Computed values

r2SCAN+rVV10 gives the reaction Si-O + CH3OH → Si-OCH3 + H-O of one molecule with one Si-O bond in La2Si2O7 in the amorphous state (at one 1.62 Å bond chosen for a low-energy saddle point, where the Si under attack has 4 O neighbours and the leaving O has 1 Si and 2 La, its other bonds lying at 85° and 125° to this one) (remark: this method missed its lab check on reaction energies; a learned potential made the glass; other bonds change too; the search is unsure in glasses with a metal) a change in Gibbs free energy on reaction at 1 bar per gaseous species and 25 °C of -0.05 eV, a change in Gibbs free energy on reaction at 1 bar per gaseous species and 400 °C of 0.67 eV and a change in Gibbs free energy on reaction at 1 bar per gaseous species and 900 °C of 1.58 eV. r2SCAN+rVV10 gives the reaction Si-O + NH3 → Si-NH2 + H-O of one molecule with one Si-O bond in TiSi2O6 in the amorphous state (at one Si–O–Ti linkage of 159° chosen for a low-energy product, scissile bond 1.61 Å, 4 O around the attacked Si, 1 Si and 1 Ti around the leaving O) (remark: this method missed its lab check on reaction energies; a learned potential made the glass; other bonds change too; the search is unsure in glasses with a metal; includes a lasting rearrangement of the glass) a change in Gibbs free energy on reaction at 1 bar per gaseous species and 25 °C of -0.23 eV, a change in Gibbs free energy on reaction at 1 bar per gaseous species and 400 °C of 0.42 eV and a change in Gibbs free energy on reaction at 1 bar per gaseous species and 900 °C of 1.24 eV. r2SCAN+rVV10 predicts that the reaction W-O + H2S → W-SH + H-O of one molecule with one W-O bond in WO3 in the amorphous state (at one 1.7 Å bond picked for a low product, with the attacked W bonded to 4 O, and the leaving O to 1 W) (remark: this method missed its lab check on reaction energies; a learned potential made the glass; its cells are open ones, with large voids; the search is unsure in glasses with a metal; the attacked bond doesn't fully break) has a change in Gibbs free energy on reaction at 1 bar per gaseous species and 25 °C of -0.41 eV, a change in Gibbs free energy on reaction at 1 bar per gaseous species and 400 °C of 0.21 eV and a change in Gibbs free energy on reaction at 1 bar per gaseous species and 900 °C of 0.99 eV. r2SCAN+rVV10 predicts that the reaction In-O + HBr → In-Br + H-O of one molecule with one In-O bond in amorphous In2O3 (at one 2.24 Å bond picked for a low transition state, with the attacked In bonded to 5 O, and the leaving O to 4 In at angles of 97°, 101° and 135° to the bond) (remark: this method missed its lab check on reaction energies; a learned potential made the glass; other bonds change too; the search is unsure in glasses with a metal; the molecule falls apart with no barrier) has a change in Gibbs free energy on reaction at 1 bar per gaseous species and 25 °C of 1.29 eV, a change in Gibbs free energy on reaction at 1 bar per gaseous species and 400 °C of 1.91 eV and a change in Gibbs free energy on reaction at 1 bar per gaseous species and 900 °C of 2.71 eV. r2SCAN+rVV10 predicts that the reaction Si-N + HCl → Si-Cl + H-N of one molecule with one Si-N bond in amorphous Si2N2O (at one 1.87 Å bond picked for a low product, with the attacked Si bonded to 1 O and 3 N, and the leaving N to 3 Si at angles of 89° and 153° to the bond) (remark: this method missed its lab check on reaction energies; a learned potential made the glass) has a change in Gibbs free energy on reaction at 1 bar per gaseous species and 25 °C of -0.67 eV, a change in Gibbs free energy on reaction at 1 bar per gaseous species and 400 °C of -0.06 eV and a change in Gibbs free energy on reaction at 1 bar per gaseous species and 900 °C of 0.73 eV. r2SCAN+rVV10 gives the reaction Ca-O + HF → Ca-F + H-O of one molecule with one Ca-O bond in amorphous CaMgSi2O6 (at one 2.43 Å bond picked as typical, with the attacked Ca bonded to 7 O, and the leaving O to 1 Si and 3 Ca at angles of 105°, 110° and 117° to the bond) (remark: this method missed its lab check on reaction energies; a learned potential made the glass; other bonds change too; the search is unsure in glasses with a metal) a change in Gibbs free energy on reaction at 1 bar per gaseous species and 25 °C of 0.27 eV, a change in Gibbs free energy on reaction at 1 bar per gaseous species and 400 °C of 0.86 eV and a change in Gibbs free energy on reaction at 1 bar per gaseous species and 900 °C of 1.63 eV. r2SCAN+rVV10 predicts that the reaction Al-O + HBr → Al-Br + H-O of one molecule with one Al-O bond in Al3O3N in the amorphous state (single representative site, d(Al–O) = 1.84 Å, attacked Al coordination: 4 O + 1 N, leaving O coordination: 3 Al, ∠Al–O–Al = 95° and 122° to the breaking bond) (remark: this method missed its lab check on reaction energies; a learned potential made the glass; other bonds change too; the search is unsure in glasses with a metal; the attacked bond doesn't fully break) has a change in Gibbs free energy on reaction at 1 bar per gaseous species and 25 °C of 4.03 eV, a change in Gibbs free energy on reaction at 1 bar per gaseous species and 400 °C of 4.65 eV and a change in Gibbs free energy on reaction at 1 bar per gaseous species and 900 °C of 5.45 eV. r2SCAN+rVV10 predicts that the reaction Si-N + HBr → Si-Br + H-N of one molecule with one Si-N bond in amorphous Hf2Si2O5N2 (at one 1.75 Å bond picked for a low transition state and as typical, with the attacked Si bonded to 2 O and 2 N, and the leaving N to 3 Si at angles of 110° and 120° to the bond) (remark: this method missed its lab check on reaction energies; a learned potential made the glass; other bonds change too; the search is unsure in glasses with a metal; the attacked bond doesn't fully break) has a change in Gibbs free energy on reaction at 1 bar per gaseous species and 25 °C of 1.55 eV, a change in Gibbs free energy on reaction at 1 bar per gaseous species and 400 °C of 2.18 eV and a change in Gibbs free energy on reaction at 1 bar per gaseous species and 900 °C of 2.98 eV.